[GGA-PBEsol] CsRbNiO2 in #63: Poisson's ratio from the Hill-averaged bulk and shear moduli = 0.318, longitudinal wave speed cL in a polycrystal = 3.085 km/s, transverse sound velocity vt of the polycrystalline aggregate = 1.595 km/s, Debye temperature from elastic constants = 184.9 K
[HSE] Ba2ZnSeO6 in #225: Poisson's ratio from the Hill-averaged bulk and shear moduli = 0.329, longitudinal wave speed cL in a polycrystal = 5.450 km/s, transverse sound velocity vt of the polycrystalline aggregate = 2.749 km/s, Debye temperature from elastic constants = 394.3 K